Computed values

Ir-Pd-Al compound IrPdAl4 [#12] / MS0 / atomic volume 14.3 Å3/atom
MgZn2Se3 [P3m1] / BEEF-vdW / atomic volume 25.1 Å3/atom
Nb-Au-Al compound NbAuAl [#187] / PBEsol / ρ0λ within the basal plane 14.49 10⁻¹⁶ Ω m² / ρ0 × λ (∥ c) 18.65 10⁻¹⁶ Ω m²
La-Pt-Sn compound LaPt2Sn [#166], at the lattice parameters of LaPt2Ga / PBEsol / electron-phonon resistivity at 300 K 21.1 μΩ-cm
H6O2ICl [#160], under biaxial strain of -1% in the (0001) plane / PET-MAD-S 1.6+D3(BJ) (machine-learned potential) / lowest ω_opt(Γ) (< 0 if imaginary) 68.29 1/cm
BeTe [P42/mnm] / PBEsol on HSE06 bands + SOC (remark: doubtful) / direction-averaged μe at room temperature 476.9 cm²/Vs / ab-plane electron mobility μe at room temperature 504.2 cm²/Vs / electron mobility along the c axis at room temperature 422.2 cm²/Vs / Tr(μh)/3 at room temperature 450.2 cm²/Vs / μh in the basal plane at room temperature 539.6 cm²/Vs / μh along c at room temperature 271.3 cm²/Vs; vs observed: BeTe (zincblende, F-43m): hole mobility 20 cm²/(V s) (298 K)
niobium ruthenium nitride Nb2RuN [#187] / HSEsol / density of states within about 0.2 eV of the Fermi energy 0.784 states/eV per atom / average vF 3.291 10⁵ m/s
Cs2K3NaH4F2 [#5], under biaxial strain of +1% in the (001) plane / r2SCAN / longest Na–X distance (X = first-shell neighbor) 2.475 angstrom / relative change in the (001) interplanar spacing -0.956 %
KLi2SbSe2S2 [#42] / PBEsol / direction-averaged hole mass mh (harmonic mean) 1.340 mₑ / Hill shear modulus 12.40 GPa / Young's modulus (Voigt–Reuss–Hill average) 31.76 GPa / highest phonon frequency at q = 0 for the cell used in the calculation 365.8 1/cm / ΔH_mix relative to KLi2SbSe4 (I-42m) and KLi2SbS4 (I-42m) 5.068 meV per atom / Poisson's ratio (Voigt–Reuss–Hill average) 0.281
BiSeBr [#11], shear strain of +2.25% between the [010] and [100] directions / LDA / energy relative to the unstrained structure 0.348 meV per atom / shear stress component 0.162 GPa
potassium cadmium yttrium fluoride KCdYF6 [#149] / r2SCAN (remark: without LO-TO splitting) / ω_max(Γ) 449 1/cm
lanthanum aluminum sulfide La2Al2S [#166] / PBEsol / ρ0λ within the basal plane 31.89 10⁻¹⁶ Ω m² / ρ0 × λ (∥ c) 33.77 10⁻¹⁶ Ω m² / Poisson's ratio (Voigt–Reuss–Hill average) 0.227 / longitudinal sound speed in the polycrystalline material 5.280 km/s / aggregate shear-wave velocity VS 3.137 km/s / elastic-constant Debye temperature TD 355.4 K
Hf-Fe-Ir-In compound HfFeIrIn [#216], under biaxial strain of +2.4% in the (110) plane / PET-MAD-S 1.6 (machine-learned potential) / lowest ω_opt(Γ) (< 0 if imaginary) 145.9 1/cm
YLuNbAsO8 [#119] / PET-OMAD-S (machine-learned potential) / atomic volume 13.7 Å3/atom
TaSe2 [P-6m2], -1% biaxial strain in the (0001) plane / mBEEF / density of states within about 0.4 eV of the Fermi energy 0.630 states/eV per atom
barium silver antimonide BaAgSb [#194] / PBEsol / formation enthalpy -0.80 eV/atom